Computed values

formula & space group & theory & E$_f$ [eV per atom] \\
\hline
VNbTa$_2$Si$_2$ & P3m1, no. 156 & PET-OMat-S (machine-learned potential) & 0.03 \\
Mn$_3$HoSr$_2$O$_7$ & Pmmm, no. 47 & PBE+U & -2.67 \\